DFT results

Bi₂GeTe₄ (R3m), ultrathin sheet, 1 monolayer
functional: rVV10
calculated smallest direct gap: 0.588 eV
measured: bulk Bi2GeTe4 (trigonal, R-3m): band gap 0.19 eV

In₂S₃ (Cc)
functional: DFT-PBEsol
lattice constant a: 11.96 Å
lattice constant b: 6.931 Å
lattice constant c: 7.349 Å
β of the conventional cell: 123.5 °

NiMoP2 (P63/mmc), (11-20) surface, 6.6 Å film
functional: DFT-PBEsol
work function: 4.9 eV

Mg₂SeTe₃Zn₂ (R3m)
functional: DFT-PBEsol
elastic constant C33: 80.95 GPa
elastic constant C44: 13.48 GPa
highest zone-centre vibration of the computed cell: 312.9 cm⁻¹
Poisson's ratio (Hill average): 0.333
longitudinal speed of sound in a polycrystal: 3.776 km/s
transverse speed of sound in a polycrystal: 1.890 km/s

MgO (Fm-3m), neutral Mg vacancy, 54-atom cell
functional: rVV10
calculated widest gap near the Fermi level: 4.484 eV
calculated gap between filled and empty levels: 0.000 eV
measured: undoped MgO (magnesia, Fm-3m): band gap 7.8 eV

orthorhombic perovskite O₃SrZr (Pnma), (100) surface plane, 5.9 Å thick film
functional: DFT-PBE
mean distance to the nearest neighbour: 2.096 Å
distance between the film's outermost nuclei: 4.827 Å
shortest distance between two atoms: 1.947 Å

FeNiPt₂ (P4/mmm), (110) surface plane, 5.8 Å thick film
functional: DFT (LDA)
density of states within about 0.2 eV of the Fermi level: 1.451 states/eV per atom
spin polarisation near the Fermi level: -49.73 %
largest spin moment on one atom: 3.193 μB

B1 InN, (001) surface plane, 4.7 Å thick film
functional: DFT-PBE
mean distance to the nearest neighbour: 2.317 Å
distance between the film's outermost nuclei: 2.337 Å
shortest distance between two atoms: 2.317 Å